the gas-phase reaction Fe(CO)4(CNMe) → Fe(CO)3(CNMe) + CO (CNMe: methyl isocyanide) was studied in r2SCAN-D4//PBE0-D3(BJ) (remark: this method missed its lab check; a ground state's spin is unsure), where its bond dissociation enthalpy at 298 K equals 184.8 kJ/mol.